Ti$_5$Ge$_3$ in P6$_3$/mcm by DFT-r2SCAN -> average linear CTE at 100 K 4.6 ppm/°C, average linear CTE at 200 K 7.7 ppm/°C, average linear CTE at 300 K 8.6 ppm/°C, average linear CTE at 400 K 9.0 ppm/°C, average linear CTE at 500 K 9.3 ppm/°C, average linear CTE at 700 K 9.5 ppm/°C